Computed values

MgSrH4 [Cmc21, #36] by r2SCANh => magnetic moment per atom 0.00 μB/atom
CoTeCl [P3m1, #156] by r2SCAN+rVV10 => magnetic moment per atom 0.00 μB/atom
U2CeO6 [P-1, #2] by r2SCAN+U (remark: the magnetic order is undecided) => magnetic moment per atom 0.00 μB/atom
Ni8O9 [Immm] by r2SCAN+U (remark: the magnetic order is undecided) => magnetic moment per atom 0.04 μB/atom
CoSeBr2 [Fdd2, #43] by r2SCAN+rVV10 (remark: the magnetic order is undecided) => magnetic moment per atom 0.25 μB/atom
Pd5Bi2O8 [P-4m2, #115] by r2SCAN+rVV10 => magnetic moment per atom 0.00 μB/atom
Ni3Li5O8 [Cm, #8] by hybrid DFT (HSE06) => magnetic moment per atom 0.00 μB/atom
Sr2MnTiO6 [Fm-3m] by DFT (PBE) => magnetic moment per atom 0.00 μB/atom
Au2PtNaO4 [C2/m, #12] by DFT (r2SCAN) => magnetic moment per atom 0.05 μB/atom
CrB2O3F2 [C2/m, #12] by r2SCAN+rVV10 => magnetic moment per atom 0.00 μB/atom
BiSb2Br2 [C2/m] by r2SCAN+rVV10 => magnetic moment per atom 0.00 μB/atom
TaTl3S4 [I-43m, #217] by vdW-DF-cx => magnetic moment per atom 0.00 μB/atom